First-principles data

At the r2SCAN+rVV10 shifted to the HSE06 gap level, rhombohedral Cl8In3K3Mg (R-3m) shows a photon energy hν at the 1 per micron onset of direct absorption of 4.20 eV, a calculated absorption onset energy minus bandgap of 0.17 eV, a photon energy hν at the 10 per micron onset of direct absorption of 4.31 eV, a 589 nm absorption coefficient due to k-conserving transitions of 0.00 per μm and an ideal solar cell efficiency η (thickness L = 0.5 μm, direct absorption) of 0.0 %.